[PBE+D3(BJ)] gold bromide (AuBr) [P4_2/ncm], uniaxially strained by -2.25% along [100], zero transverse strain: energy relative to the unstrained cell = 1.515 meV/atom, uniaxial stress, positive in tension = -0.762 GPa
[PET-OMat-S (machine-learned potential)] iron cobalt oxide (FeCoO2) [P4/mmm], (001) plane strained biaxially by -1.5% (remark: not the ground state): energy relative to the unstrained cell = 2.303 meV/atom, mean in-plane stress, positive in tension = -2.595 GPa